Simulation summary

PBEsol predicts that the band of the Si-O stretch of OH bonded to Hf and Si (one mode per cell) at the reacting site after the step Ta-O-H* + HfCl4 → Ta-O-HfCl3* + HCl (earlier: TaCl5 binds at O-H and loses Cl as HCl, then H2O replaces the grafted group's Cl with OH, releasing HCl (four times)) on hydroxylated (101) face of α-cristobalite SiO2 with 4.9 OH nm⁻² present as single silanols (supercell cross-section 1.6 nm²) (remark: not checked against measurements; the product may have lower forms; rough, from few k-points) has a sum of the two in-plane components of the infrared intensity per cell of 0.6 km/mol.